DFT results

[DFT-PBEsol] SnGeS3Se (C2/m): enthalpy of formation = -0.31 eV atom⁻¹
[PET-OMat-S (machine-learned potential)] titanium niobium silicide TiNbSi2 (#71): min. optical phonon freq. at Γ (imag. as negative) = 61.93 1/cm
[DFT-PBE] W2CSi(11-20) slab (#187), 5.9-Å-thick slab: work function Φ = 4.32 eV
[DFT-PBEsol] potassium sodium chloride KNa2Cl3 (#71): electron effective mass = 0.41 m₀